SevenNet-0 (machine-learned potential) gives In3Br2I (P-6m2, hexagonal) (remark: without LO-TO splitting) a highest-frequency Γ mode without LO–TO splitting of 95 1/cm. optB86b-vdW predicts that BaSnTi2O6 (I4mm) (remark: doubtful) has an electron band mass of 1.08 m_e. GFN1-xTB (tight binding) gives ordered Sn0.3125Ge0.0625Si0.625 (P2, monoclinic) a minimum optical phonon frequency ω_min at the Γ point (imaginary modes negative) of 30.56 1/cm. PBEsol predicts that ordered In0.5Ga0.5Sb (P3m1, trigonal) (remark: without LO-TO splitting) has a highest-frequency Γ mode without LO–TO splitting of 204 1/cm. r2SCAN gives Gd2O3 (P-4m2, tetragonal) a maximum local spin moment of 6.827 μ_B. WC gives Nb2CN (P4/mmm, tetragonal) a near-Fermi-level density of states (DOS, window half-width ≈ 0.2 eV) of 0.430 states/eV per atom and a Fermi velocity averaged over the Fermi surface of 7.962 10⁵ m/s. PBE predicts that CoNi2Si6 (I4/mmm, tetragonal) (-0.5% isotropic strain within the (110) plane) has a cell volume per atom of 13.1 Å3/atom. r2SCAN predicts that Mn2AlAs3 (P-6m2) (at 9 GPa) has a near-Fermi-level density of states (DOS, window half-width ≈ 0.2 eV) of 0.522 states/eV per atom.